LDA predicts that ZrNiCuSi2 in I-4m2 has an elastic constant C33 of 302.8 GPa, an elastic constant C44 of 110.1 GPa, a Poisson's ratio (Hill average) of 0.280, a longitudinal speed of sound in a polycrystal of 6.808 km/s, a transverse speed of sound in a polycrystal of 3.763 km/s and an elastic Debye temperature of 526.5 K.
HSEsol gives tetragonal WMoVCrC2 in P4mm, No. 99 an elastic constant C33 of 585.8 GPa, an elastic constant C44 of 160.1 GPa, a Poisson's ratio (Hill average) of 0.258, a longitudinal speed of sound in a polycrystal of 7.669 km/s, a transverse speed of sound in a polycrystal of 4.380 km/s and an elastic Debye temperature of 658.7 K.
HSE06 gives tetragonal Ta2W2Mo in I4mm, No. 107 an elastic constant C33 of 442.4 GPa, an elastic constant C44 of 84.47 GPa, a Poisson's ratio (Hill average) of 0.333, a longitudinal speed of sound in a polycrystal of 4.926 km/s, a transverse speed of sound in a polycrystal of 2.463 km/s and an elastic Debye temperature of 323.2 K.
LDA predicts that rhombohedral SrCaNCl in R-3m, No. 166 has an elastic constant C33 of 115.7 GPa, an elastic constant C44 of 39.77 GPa, a Poisson's ratio (Hill average) of 0.245, a longitudinal speed of sound in a polycrystal of 5.698 km/s, a transverse speed of sound in a polycrystal of 3.310 km/s and an elastic Debye temperature of 405.4 K.